Computed values

crystal & system & functional & remark & electrostatic potential step at s = 0.29 Å (vacuum above minus below) [V] & electrostatic potential step at s = 0.59 Å (vacuum above minus below) [V] & electrostatic potential step at s = 0.9 Å (vacuum above minus below) [V] & electrostatic potential step at s = 1.22 Å (vacuum above minus below) [V] & electrostatic potential step at s = 1.55 Å (vacuum above minus below) [V] & electrostatic potential step at s = 1.85 Å (vacuum above minus below) [V] \\
\hline
monolayer Ga$_{2}$S$_{3}$ in the α-In$_{2}$Se$_{3}$ structure & at -4% biaxial strain, uniform polarization reversal at fixed lattice, starting with the fourfold metal below and sixfold above, s is the path length over all atoms & r2SCAN+rVV10 & not checked against measurements & -1.66 & -1.58 & -1.43 & -1.22 & -0.87 & -0.52 \\